crystal & symmetry & case & theory & remark & result \\
\hline
gas-phase oxidative addition Rh(hfac)(CO) + N2H4 → Rh(hfac)(NH2)2(CO) & - & hfac: hexafluoroacetylacetonate & transition-state theory with Eckart tunneling on ωB97M-V//ωB97X-D3(BJ) & this method missed its lab check on rates; spin-contaminated; may be far slower at low pressure; the pair may be trapped as a complex & log10 of the rate constant in cm³ molecule⁻¹ s⁻¹ (100 °C, high-pressure limit) -20.1; log10 of the rate constant in cm³ molecule⁻¹ s⁻¹ (200 °C, high-pressure limit) -19.0; log10 of the rate constant in cm³ molecule⁻¹ s⁻¹ (300 °C, high-pressure limit) -18.2; log10 of the rate constant in cm³ molecule⁻¹ s⁻¹ (400 °C, high-pressure limit) -17.5 \\
wurtzite AlN & P63mc & Be on Al's site next to Mg on Al's site, charge 0, spin 1, about C1 symmetry, nucleus: N with 3 Al at 1.88 to 1.89 Å, with the most spin & PBEsol on HSE06 geometries & - & isotropic ¹⁴N hyperfine coupling a 7.50 MHz; axial ¹⁴N hyperfine coupling b (A∥ = a + 2b) 13.9 MHz; quadrupole coupling eQVzz/h of ¹⁴N 4.52 MHz; net spin on the atom (in its Voronoi cell) 0.606 electrons \\
bilayer of BiTeCl (Cl-Bi-Te from the bottom) on BiTeCl (Te-Bi-Cl from the bottom) in AbC AbC stacking & - & sites lettered from the bottom, anions in capitals & rev-vdW-DF2 & not checked against measurements & interlayer shear mode of rigid layers 14.5 cm-1; interlayer breathing mode of rigid layers 22.5 cm-1 \\
amorphous Ga-Zn oxide (Ga:Zn = 2:1) & - & Zn atom (bonded to 4 O; 3.28 Å from the defect) at interstitial H (charge +1; as a hydroxyl; nearest metals Ga at 2.3 Å, Zn at 2.6 Å, Zn at 2.6 Å, Ga at 3.1 Å and Zn at 3.1 Å) & LAK on r2SCAN geometries & such values missed their lab check; a learned potential made the glass & quadrupole coupling C_Q of ⁶⁷Zn 22.5 MHz \\
isolated Ru adatom on Ru(0001) carrying one Cl atom per four surface atoms & - & - & r2SCAN+rVV10 & this method missed its lab check on metal adatoms; the slab's magnetism may be an artefact; the added element's arrangement is assumed; one such structure, met by chance & adsorption energy from the free atom, once it has entered or rearranged the surface -5.423 eV \\
beta-Si3N4 & - & vanadium on the Si site, charge -1, spin 1, about Cs symmetry, nucleus: Si with 4 N at 1.67 to 1.75 Å, 2.96 Å from the atom with the most spin, mean of 2 alike & DFT-HSE06 & - & net spin on the atom (in its Voronoi cell) 0.008 electrons; net s spin on the atom (in its PAW sphere) 0.002 electrons; net p spin on the atom (in its PAW sphere) 0.004 electrons; net d spin on the atom (in its PAW sphere) 0.001 electrons \\
single Mn adatom on the Os(0001) surface & - & - & transition-state theory on PBEsol with r2SCAN+rVV10's prefactor & the same calculation in r2SCAN+rVV10 missed its lab check on barriers & rate per path of hopping in the easiest direction (25 °C) 1e+08 s⁻¹; rate per path of hopping in the easiest direction (100 °C) 7.8e+08 s⁻¹; rate per path of hopping in the easiest direction (250 °C) 7.9e+09 s⁻¹; rate per path of hopping in the easiest direction (400 °C) 2.9e+10 s⁻¹ \\
metathesis reaction Hf(CH3)3I + Al(CH3)3 → Hf(CH3)4 + Al(CH3)2I in the gas phase & - & - & PBE0-D3(BJ)//ωB97X-D3(BJ) & not checked against measurements & reaction enthalpy at 298 K 36.9 kJ/mol \\
orthorhombic (Pca2_1) ZrO2(001) ferroelectric capacitor with W(110) electrodes at zero bias & - & 8 cation planes thick, bcc W strained to fit the film, abrupt single-domain model, polarization counted from cubic fluorite, with 1/2 H added for each outermost cation at its top interface, polarized toward the top interface & TASK on r2SCAN+rVV10 geometries & not checked against measurements & shift of the top interface's electron barrier from the stoichiometric interface's -0.22 eV \\
Zn-doped coincidence interface between Ru(0001) and Ti(0001) & - & one solute atom per 1.01 nm², matched at 16:13 surface cells, rotated by 13.9°, Ti strained by 2.2% and 2.2% & DFT-r2SCAN & not checked against measurements; an idealized interface, with no sites tried inside the Ti; the conductor would break within itself first & free-surface segregation energy from a substitutional site in bulk Ru (negative if bound) (solute on the Ru fracture surface) -1.27 eV \\
HO2⁻-induced Al–O scission in Al(OH)2(H2O)-OAl(OH)2(H2O) (a cluster mimicking Al2O3) in aqueous medium via a pathway that preserves the reagent's O–O bond & - & 3 further explicit waters, etchant at 1 mol/L, a path on which the metal first binds the new group & B3LYP-D4/C-PCM & this method missed its lab check; the metal has fewer neighbors than in many solids, so may react far more easily than its film; the metal may hold too few waters; ωB97M-V's barriers on metals are below measured ones; forms with a further bridge, which can be much lower, were left out & Gibbs energy rise at 25 °C (between the two points that set ωB97M-V's barrier) 44.4 kJ/mol \\
c-Si & - & Sb-Te pair (Sb_{Si}–Te_{Si}), charge 0, spin 1/2, about C3v symmetry, nucleus: Si with 4 Si at 2.35 to 2.36 Å, 5.72 Å from the atom with the most spin, mean of 6 alike & DFT-HSE06 & the cell is far too small for this state & net spin on the atom (in its Voronoi cell) 0.006 electrons; net s spin on the atom (in its PAW sphere) 0.002 electrons; net p spin on the atom (in its PAW sphere) 0.001 electrons \\
CH2CHCHC* on Ir(100) & - & - & rev-vdW-DF2 & - & net Bader charge on the adsorbate -0.44 e; work function change on adsorption (one adsorbate per 1.19 nm²) -0.59 eV; highest harmonic wavenumber of the adsorbate 3021 cm-1 \\
unmodified aluminum (111) & - & ordered monolayer of the phosphonic acid C6H6F9O3P (R-PO(OH)2 → RPO3H* + ½ H2, R = 1H,1H,2H,2H-perfluorohexyl), 2.42 molecules per nm², 1 per cell & r2SCAN+rVV10 on rev-vdW-DF2 geometries & this kind of calculation missed its lab check; such changes were mostly too negative; a thicker slab binds a little more weakly & change in work function on coating -0.77 eV \\
amorphous SiO2 with 1.4 free OH per nm² & - & ligand transfer O* + COCl2 → O-COCl* + Cl*, which hands Cl to a top Si atom (originally bonded to 4 O), 1.45 nm² cell & transition-state theory on HSE06-D3(BJ)//r2SCAN+rVV10 & not checked against measurements; one patch of a glass that a learned potential made; the site is in a strained three-membered ring; the surface is metastable, as it has a lower form & log10 of the rate of crossing the barrier in s⁻¹ (from the gas at 1 Torr, per free site, 150 °C) -13.1; log10 of the rate of crossing the barrier in s⁻¹ (from the gas at 1 Torr, per free site, 250 °C) -10.5; log10 of the rate of crossing the barrier in s⁻¹ (from the gas at 1 Torr, per free site, 350 °C) -8.7; log10 of the rate constant of crossing the barrier in s⁻¹ (from the adsorbed state, 150 °C) -7.6; log10 of the rate constant of crossing the barrier in s⁻¹ (from the adsorbed state, 250 °C) -3.9; log10 of the rate constant of crossing the barrier in s⁻¹ (from the adsorbed state, 350 °C) -1.3 \\
the reaction RuCp2* → Ru(Cp)* + (Cp)* on Al-terminated RuAl(100) precovered with 22.3 Ru per nm² & - & 1.61 nm² cell & rev-vdW-DF2 & this method missed its lab check on clean surfaces' barriers; the program warned about an electronic state; the search may have missed a lower arrangement of the layer; it binds differently on the clean surface; the clean surface's value is doubtful & energy of the transition state less that on the clean surface, both relative to the gas -6.95 eV \\
amorphous InGaO_x (In/Ga = 1/2) & - & In atom (bonded to 6 O; 3.78 Å from the defect) at an O vacancy (charge 0; the missing O was bonded to 2 In and 2 Ga; nearest metals In at 1.8 Å, Ga at 2.1 Å, Ga at 2.1 Å, In at 2.6 Å and Ga at 3.3 Å) & DFT-r2SCAN & such values missed their lab check, which had only other elements; a learned potential made the glass & quadrupole coupling C_Q of ¹¹⁵In -260 MHz; field-gradient asymmetry η 0.69 \\
the aqueous oxidation of the Si-Si bond of SiH-Si under the dimer of a nine-atom cage cut from Si(100) and capped with H (a cluster model of silicon) by peracetic acid & - & 3 further explicit waters, etchant at 1 mol/L, an alternative to the lowest path found, one-step oxidation & ωB97M-V/C-PCM//B3LYP-D4 & this method missed its lab check & Gibbs energy barrier at 25 °C (largest rise from the reactants or any minimum reached first) 128.2 kJ/mol \\
amorphous In-Zn oxide (In:Zn = 1:5) & - & Zn atom (bonded to 4 O; 3.11 Å from the defect) at an O vacancy with one H 2.7 Å away (charge -1; as H on metal; the missing O was bonded to 4 Zn; the metals nearest to the vacant site are Zn at 1.6 Å, Zn at 1.7 Å, Zn at 1.7 Å, Zn at 2.8 Å and Zn at 3.1 Å) & HSE06 on r2SCAN geometries & such values missed their lab check; a learned potential made the glass; metals trap two of the electrons, and in HSE06 such forms are almost never as stable as charge +1 & quadrupole coupling C_Q of ⁶⁷Zn 14.6 MHz \\
cubic In2O3 & - & N-H pair (N_{O}–H_{i}), net spin 1 μB at charge +3 and 0 μB at charge +2, in a metastable form at charge +2 & HISS & it has rearranged away from the named sites; one charge is never the lowest (negative U); the pair isn't bound at some charges; the carrier changes its orbital on the way; the host also self-traps holes; such barriers missed their lab check, and real ones can be far lower & Marcus capture barrier (hole capture at charge +2) 0.02 eV \\
unsupported w-ZnO(10-10) film (P6_3mc, 6 cation layers) & - & 2×1 cell, bare, doped with 2 N for O and 1 O vacancy per 34 Å² cell, dopants in the second cation layer & LDA on r2SCAN+rVV10 geometries & not checked against measurements & solution energy (taking up NH3 and giving off H2O) 2.590 eV per N; change on doping in the vacuum-level step (face near the dopants minus far face) -0.38 eV \\
c-BN & - & Fe on the B site (Fe_{B}), charge -1, spin 2, about D2d symmetry, nucleus: N with 3 B at 1.50 to 1.51 Å and 1 Fe at 1.84 Å, 1.84 Å from the atom with the most spin, mean of 4 alike & r2SCAN on HSE06 geometries & in a test radical the isotropic part was over 25% off the all-electron value & isotropic ¹⁴N hyperfine coupling a 1.13 MHz; axial ¹⁴N hyperfine coupling b (A∥ = a + 2b) 1.31 MHz \\
amorphous InGaZnO_x (In/Ga/Zn molar ratio 1/3/2) & - & Zn atom (bonded to 4 O; 2.87 Å from the defect) at interstitial H (charge +1; as a hydroxyl; nearest metals Ga at 2.4 Å, In at 2.6 Å, Ga at 2.7 Å, Zn at 2.9 Å and Ga at 3.2 Å) & LAK on r2SCAN geometries & such values missed their lab check; a learned potential made the glass & quadrupole coupling C_Q of ⁶⁷Zn 14.0 MHz \\
bare Si0.5Ge0.5(100), with buckled dimers (p(2×2)) & - & C atom (in C2H5Zn; bonded to 3 H and C) of reacted ZnEt2 (split into C2H5Zn (on Ge) and C2H5 (on Si)), coverage 0.82 per nm² & PBEsol ΔSCF on r2SCAN+rVV10 geometries & not checked against measurements; one random arrangement of the alloy; other products may be lower & core-level C 1s binding-energy shift (relative to C bonded to 3 H and C in gaseous ZnEt2) -1.01 eV \\